DFT results

| Compound | Space group | Method | Result |
|---|---|---|---|
| cubic AlAgSr2 | Fm-3m | DFT-LDA | density of states within about 0.2 eV of the Fermi energy 0.750 states/eV per atom; Fermi velocity averaged over the Fermi surface 4.236 10⁵ m/s; modulus of rigidity (Hill average) 15.72 GPa; VRH Young's modulus 41.26 GPa; second-order elastic constant C11 45.35 GPa; second-order elastic constant C12 32.25 GPa |
| monoclinic TaCsOCl4 | C2 | r²SCAN+D3(BJ)-ATM | average ε∞ 3.304; mean long-wavelength refractive index 1.818 |